According to DFT-r2SCAN, Sr2PtZn3Ge4 [P-4m2] has a Sr 4d partial density of states at the Fermi level per eV per Sr atom of 0.28, a Pt 5d partial density of states at the Fermi level per eV per Pt atom of 0.38, a Zn 3d partial density of states at the Fermi level per eV per Zn atom of 0.014, a Ge 4s partial density of states at the Fermi level per eV per Ge atom of 0.042 and a Ge 4p partial density of states at the Fermi level per eV per Ge atom of 0.38.
According to r2SCAN+rVV10, tetragonal Ag₃Te₂ [P4mm, No. 99] has an Ag 4d partial density of states at the Fermi level per eV per Ag atom of 0.12, a Te 5s partial density of states at the Fermi level per eV per Te atom of 0.009 and a Te 5p partial density of states at the Fermi level per eV per Te atom of 0.84.
At the DFT-r2SCAN level, orthorhombic Ga₂Zn₉Ba₃ [Immm, No. 71] shows a Ba 5d partial density of states at the Fermi level per eV per Ba atom of 1.08, a Zn 3d partial density of states at the Fermi level per eV per Zn atom of 0.008, a Ga 4s partial density of states at the Fermi level per eV per Ga atom of 0.032 and a Ga 4p partial density of states at the Fermi level per eV per Ga atom of 0.55.
At the DFT-r2SCAN level, monoclinic AgSr₃Ba [P2₁/m, No. 11] shows a Ba 5d partial density of states at the Fermi level per eV per Ba atom of 1.24, a Sr 4d partial density of states at the Fermi level per eV per Sr atom of 0.84 and an Ag 4d partial density of states at the Fermi level per eV per Ag atom of 0.023.
At the DFT-r2SCAN level, orthorhombic CoY₂Si [Amm2, No. 38] shows an Y 4d partial density of states at the Fermi level per eV per Y atom of 0.50, a Co 3d partial density of states at the Fermi level per eV per Co atom of 0.81 and a Si 3p partial density of states at the Fermi level per eV per Si atom of 0.52.
According to DFT-r2SCAN, hexagonal EuC₆ [P6₃/mmc, No. 194] has a Eu 5d partial density of states at the Fermi level per eV per Eu atom of 0.44, a Eu 4f partial density of states at the Fermi level per eV per Eu atom of 0.31 and a C 2p partial density of states at the Fermi level per eV per C atom of 0.12.
At the DFT-r2SCAN level, rhombohedral Ir₃Fe₃Si₂ [R3m, No. 160] shows a Fe 3d partial density of states at the Fermi level per eV per Fe atom of 0.68, an Ir 5d partial density of states at the Fermi level per eV per Ir atom of 0.38 and a Si 3p partial density of states at the Fermi level per eV per Si atom of 0.17.
According to DFT-r2SCAN, YPd2Sb2 [P4/nmm] has an Y 4d partial density of states at the Fermi level per eV per Y atom of 0.72, a Pd 4d partial density of states at the Fermi level per eV per Pd atom of 0.35, a Sb 5s partial density of states at the Fermi level per eV per Sb atom of 0.075 and a Sb 5p partial density of states at the Fermi level per eV per Sb atom of 0.51.
At the DFT-r2SCAN level, La3Au4Si4 [Immm] shows a La 5d partial density of states at the Fermi level per eV per La atom of 0.62, a La 4f partial density of states at the Fermi level per eV per La atom of 0.065, an Au 5d partial density of states at the Fermi level per eV per Au atom of 0.088 and a Si 3p partial density of states at the Fermi level per eV per Si atom of 0.25.
According to DFT-r2SCAN, orthorhombic AgSr [Pnma, No. 62] has a Sr 4d partial density of states at the Fermi level per eV per Sr atom of 0.60 and an Ag 4d partial density of states at the Fermi level per eV per Ag atom of 0.024.
At the DFT-r2SCAN level, tetragonal Au₉Ag₂Mn [P4/mmm, No. 123] shows a Mn 3d partial density of states at the Fermi level per eV per Mn atom of 0.27, an Ag 4d partial density of states at the Fermi level per eV per Ag atom of 0.031 and an Au 5d partial density of states at the Fermi level per eV per Au atom of 0.096.
At the DFT-r2SCAN level, tetragonal Cu₄CsSe₃ [P4/mmm, No. 123] shows a Cu 3d partial density of states at the Fermi level per eV per Cu atom of 0.41 and a Se 4p partial density of states at the Fermi level per eV per Se atom of 0.61.
According to DFT-r2SCAN, monoclinic Nb₃Hf₂Ge₄ [P2₁/c, No. 14] has a Hf 5d partial density of states at the Fermi level per eV per Hf atom of 0.41, a Nb 4d partial density of states at the Fermi level per eV per Nb atom of 0.58, a Ge 4s partial density of states at the Fermi level per eV per Ge atom of 0.007 and a Ge 4p partial density of states at the Fermi level per eV per Ge atom of 0.085.
At the DFT-r2SCAN level, monoclinic GaIn₂Ca₈ [C2/m, No. 12] shows a Ca 3d partial density of states at the Fermi level per eV per Ca atom of 0.24, an In 5s partial density of states at the Fermi level per eV per In atom of 0.005, an In 5p partial density of states at the Fermi level per eV per In atom of 0.12, a Ga 4s partial density of states at the Fermi level per eV per Ga atom of 0.006 and a Ga 4p partial density of states at the Fermi level per eV per Ga atom of 0.14.
According to DFT-r2SCAN, cubic RuFeVGe [F-43m, No. 216] has a V 3d partial density of states at the Fermi level per eV per V atom of 0.52, a Fe 3d partial density of states at the Fermi level per eV per Fe atom of 0.45, a Ru 4d partial density of states at the Fermi level per eV per Ru atom of 0.33, a Ge 4s partial density of states at the Fermi level per eV per Ge atom of 0.007 and a Ge 4p partial density of states at the Fermi level per eV per Ge atom of 0.11.
According to DFT-r2SCAN, monoclinic WTa [Cm, No. 8] has a Ta 5d partial density of states at the Fermi level per eV per Ta atom of 0.60 and a W 5d partial density of states at the Fermi level per eV per W atom of 0.55.
At the DFT-r2SCAN level, trigonal CuMnSb₂ [P-3m1, No. 164] shows a Mn 3d partial density of states at the Fermi level per eV per Mn atom of 0.34, a Cu 3d partial density of states at the Fermi level per eV per Cu atom of 0.15, a Sb 5s partial density of states at the Fermi level per eV per Sb atom of 0.045 and a Sb 5p partial density of states at the Fermi level per eV per Sb atom of 0.43.
According to r2SCAN+rVV10, orthorhombic La₅Ge₂Bi₂ [Cmce, No. 64] has a La 5d partial density of states at the Fermi level per eV per La atom of 1.11, a La 4f partial density of states at the Fermi level per eV per La atom of 0.073, a Ge 4s partial density of states at the Fermi level per eV per Ge atom of 0.004, a Ge 4p partial density of states at the Fermi level per eV per Ge atom of 0.080, a Bi 6s partial density of states at the Fermi level per eV per Bi atom of 0.007 and a Bi 6p partial density of states at the Fermi level per eV per Bi atom of 0.083.
According to DFT-r2SCAN, Sc2NiSi [P21/m] has a Sc 3d partial density of states at the Fermi level per eV per Sc atom of 0.21, a Ni 3d partial density of states at the Fermi level per eV per Ni atom of 0.11 and a Si 3p partial density of states at the Fermi level per eV per Si atom of 0.13.
At the DFT-r2SCAN level, tetragonal Zn₉Cu₂Sr [I4₁/amd, No. 141] shows a Sr 4d partial density of states at the Fermi level per eV per Sr atom of 0.89, a Cu 3d partial density of states at the Fermi level per eV per Cu atom of 0.072 and a Zn 3d partial density of states at the Fermi level per eV per Zn atom of 0.007.
At the DFT-r2SCAN level, Ta4C2SbAs [P-6m2] shows a Ta 5d partial density of states at the Fermi level per eV per Ta atom of 0.67, a C 2p partial density of states at the Fermi level per eV per C atom of 0.079, a Sb 5s partial density of states at the Fermi level per eV per Sb atom of 0.021, a Sb 5p partial density of states at the Fermi level per eV per Sb atom of 0.27, an As 4s partial density of states at the Fermi level per eV per As atom of 0.013 and an As 4p partial density of states at the Fermi level per eV per As atom of 0.11.
According to DFT-r2SCAN, LaRh4O8 [R-3m] has a La 5d partial density of states at the Fermi level per eV per La atom of 0.007, a La 4f partial density of states at the Fermi level per eV per La atom of 0.004, a Rh 4d partial density of states at the Fermi level per eV per Rh atom of 0.24 and an O 2p partial density of states at the Fermi level per eV per O atom of 0.073.
According to DFT-r2SCAN, Pd2O3 [C2/m] has a Pd 4d partial density of states at the Fermi level per eV per Pd atom of 0.22 and an O 2p partial density of states at the Fermi level per eV per O atom of 0.075.
At the DFT-r2SCAN level, trigonal Pd₂SbTe₃ [P-3m1, No. 164] shows a Pd 4d partial density of states at the Fermi level per eV per Pd atom of 0.28, a Sb 5s partial density of states at the Fermi level per eV per Sb atom of 0.045, a Sb 5p partial density of states at the Fermi level per eV per Sb atom of 0.66, a Te 5s partial density of states at the Fermi level per eV per Te atom of 0.034 and a Te 5p partial density of states at the Fermi level per eV per Te atom of 0.46.